First-principles data

M'-gadolinium tantalate (+1% biaxial strain in the (001) plane) was studied in PBEsol, where its lowest optical phonon at the zone centre (negative if imaginary) equals 101.0 cm⁻¹.
Within r²SCAN, Ta2NbHfGe2 (Cmcm) is found to have a density of states within about 0.4 eV of the Fermi level of 0.405 states/eV per atom.
Within GFN1-xTB (tight binding), ordered Sn0.5Ge0.5 (C2/m) is found to have a volume of 28.2 Å³ per atom.
TiRu2Al3 (P4/mmm) was studied in PET-OMat-S (machine-learned potential), where its bulk modulus equals 143 GPa.